Formula	Functional	Shortest C–Rh bond length between adsorbate and surface [Å]	Shortest N–Rh bond length between adsorbate and surface [Å]	Longest C–C bond in the adsorbed species [Å]	Length of the C–N bond in the adsorbed state [Å]
adsorbed CH$_3$C(CH)NH$_2$ on Rh(111)	rev-vdW-DF2	2.01	2.12	1.51	1.47